Calculated properties

The reaction Ge-S + NH3 → Ge-NH2 + H-S of one molecule with one Ge-S bond in amorphous GeS2 (at one 2.42 Å bond picked for a low product, with the attacked Ge bonded to 2 S, and the leaving S to 2 Ge at an angle of 89° to the bond, in the product) was studied in r2SCAN+rVV10 (remark: a learned potential made the glass; other bonds change too; the search may have missed a lower form), where its Bader charge on Ge at the site of attack equals 0.98 e, its partial charge (Bader) on the leaving S equals -0.32 e, its Bader charge of the molecule-derived N equals -1.35 e and its QTAIM charge of the transferred H atom equals -0.01 e.
The reaction Ge-Se + H2 → Ge-H + H-Se of one molecule with one Ge-Se bond in amorphous GeSe (at one 2.53 Å bond picked for a low transition state, with the attacked Ge bonded to 2 Se and 1 Ge, and the leaving Se to 2 Ge at an angle of 99° to the bond, before the molecule comes) was studied in r2SCAN+rVV10 (remark: a learned potential made the glass), where its Bader charge on Ge at the site of attack equals 0.58 e and its partial charge (Bader) on the leaving Se equals -0.62 e.